DFT results

- bare TiN(100) surface, reaction [C2H5S2]* + Ru(tmm)(CO)3 → [C2H5S2]Ru(tmm)(CO)2* + CO (Ru(tmm)(CO)3 = tricarbonyl(trimethylenemethane)ruthenium) at a full inhibitor layer of 1,2-ethanedithiol (bound by ethanedithiol → C2H5S2* + ½ H2; 3.4 per nm²), less one molecule per cell,, 1.78 nm² supercell, gas pressure 10 Pa: transition-state theory on optB88-vdW//r2SCAN+rVV10 (remark: not checked against measurements; a higher saddle may lie on the way; an unconfirmed saddle; other bonds change too; the reference layer relaxed to a lower form; with estimated vibrations) log kb (base 10, backward reaction, s⁻¹) at 250 °C 3.6
- clean ruthenium (0001) surface, reaction [C6H15O3Si]* + HfCp2Me2 → Me* + [C6H15O3Si]Hf(C5H5)2Me* (HfCp2Me2 = bis(cyclopentadienyl)dimethylhafnium) at a full inhibitor layer of trimethoxy(propyl)silane (bound by Si(nPr)(OMe)3 → SiC6H15O3* + ½ H2; 1.9 per nm²), less one molecule per cell,, 1.57 nm² supercell, gas pressure 10 Pa: transition-state theory on optB88-vdW//r2SCAN+rVV10 (remark: not checked against measurements; from a constrained structure, not a true saddle; with estimated vibrations) log10 k_fwd (k_fwd in s⁻¹, adsorbed reactant) at 250 °C -0.7
- hydroxylated monoclinic ZrO2(-111), with 4.5 bridging OH per nm², carrying the product of O-H* + MoO2Br2 → O-MoO2Br* + HBr, reaction MoO2Br* + H2 → MoHO2* + HBr, 1.33 nm² cell: optB88-vdW//r2SCAN+rVV10 (remark: not checked against measurements; the adsorbed and transition states count from slightly different forms of the surface; the reference surface relaxed to a lower form) barrier height measured from the adsorbed state 1.73 eV
- amorphous SiO2 surface bearing 4.1 OH groups per nm², reaction O-H* + HfCl4 → O-HfCl3* + HCl at a full inhibitor layer of bis(dimethylamino)dimethylsilane (bound by SiMe2(NMe2)2 + H* → SiC4H12N* + C2H7N; 2.1 per nm²), 1.45 nm² supercell, gas pressure 10 Pa: transition-state theory on r2SCAN+rVV10 (remark: not checked against measurements; from a constrained structure, not a true saddle; one patch of a glass that a learned potential made; the slab has a lower form; the top may be a constrained point on the way into the layer; with estimated vibrations) log10 of the reaction probability at 250 °C -0.1